Computed values

We ran PBEsol on HSE06 bands+SOC on wurtzite BP (at 2 GPa) and found that its mobility of holes in the c direction at 300 K is 1652 cm2/V·s. Experimentally, BP (sphalerite, F-43m) at ambient pressure has a hole mobility of 70 cm²/(V s) (300 K, low-temperature form).